crystal & symmetry & functional & result \\
\hline
RuRhGa2 & Fm-3m & r²SCAN & volume 13.4 Å3/atom \\
Rb3Pb2SnCl9 & P-3m1 & r²SCAN+rVV10 shifted to the HSE06 gap & computed blueshift of the absorption onset from the bandgap 0.03 eV; energy at which direct absorption first reaches 10 per micrometre 2.97 eV; direct optical absorption coefficient α at λ = 589 nm 0.00 per μm; η_max of an ideal 0.5 μm thick solar cell (direct transitions only) 19.0 % \\
Ta2Ni9Ga & P4/mmm & r²SCAN & bare Drude plasma energy 2.05 eV; minimum unscreened plasma energy over polarizations 1.41 eV; lowest plasmon energy 16.66 eV; solar absorptance at zero transmittance 38 %; visible transmittance T_vis at a film thickness of 10 nm 13 %; spectral width of the hyperbolic regime 0.00 eV \\
CdSnF6 & R-3 & r²SCAN & band-gap shift per unit pressure 9.0 meV/GPa; computed band-gap deformation potential dE_g/d ln V -0.13 eV; computed dE_g^dir/d ln V -0.11 eV; modulus of hydrostatic compression 14.4 GPa \\